First-principles data

crystal  symmetry  case  theory  work function [eV]
La3Pd6Zn2Al  P-3m1, #164  (10-10) slab, film 4.9 angstroms in thickness  HSE06  3.87